DFT results

Within transition-state theory on optB88-vdW//r2SCAN+rVV10, the reaction O-[C6H12BO2]* + MoCl5 → O-MoCl4* + [C6H12BO2]Cl at a full inhibitor layer of pinacolborane (bound by HBpin + H* → BC6H12O2* + H2; 2.8 per nm²) on amorphous SiO2 with 4.1 OH/nm² (supercell area 1.45 nm², p_gas = 10 Pa) (remark: not checked against measurements; one patch of a glass that a learned potential made; the reference layer relaxed to a lower form; the slab has a lower form; with estimated vibrations) is found to have a log10 of the net rate per site in s⁻¹, ignoring competing reactions (250 °C) of -13.1, a log10 of the net rate per site in s⁻¹, ignoring competing reactions (400 °C) of -10.3 and a log10 of the net rate per site in s⁻¹, ignoring competing reactions (550 °C) of -8.5. Zr on In's site in ZnInGaO4 [R3m] (with the pure elements as reservoirs) was studied in r2SCAN with HSE06 band edges (remark: not checked against measurements), where its formation energy with Fermi level in mid gap equals -5.83 eV and its most stable charge with Fermi level in mid gap equals 1 e.